[harmonic transition-state theory on rev-vdW-DF2] surface reaction BH3_ads → BH2_ads + H_ads on Mo(110) with 6.2 × 10¹⁴ cm⁻² of preadsorbed Br, 1.12 nm² cell (remark: this method missed its lab check on clean surfaces' barriers; any barrier to entering the layer is left out): common logarithm of the reaction probability per surface collision from the gas phase at 300 °C, layer blocking not included = 0.0
[harmonic transition-state theory on RPBE//rev-vdW-DF2] reaction Ru(PhEt)(chd)* → Ru(cyclo[C(CHCH3)CHCHCHCHCH])(chd)* + H* on Ru(0001) precovered with 5.0 H per nm², 1.59 nm² cell, PhEt: ethylbenzene, chd: 1,3-cyclohexadiene (remark: the search may have missed a lower arrangement of the layer; any barrier to entering the layer is left out; may be too fast, as any rise to the separated fragments isn't counted): common logarithm of the reaction probability per surface collision from the gas phase at 300 °C, layer blocking not included = -12.4
[harmonic transition-state theory on optB88-vdW//rev-vdW-DF2] loss of one N atom from adsorbed HCN to the Rh(111) surface, leaving CH* and N*, at a CN precoverage of 2.0 per nm², 1.01 nm² cell (remark: the same calculation in rev-vdW-DF2 missed its lab check on clean surfaces' barriers; any barrier to entering the layer is left out): common logarithm of the reaction probability per surface collision from the gas phase at 300 °C, layer blocking not included = -0.4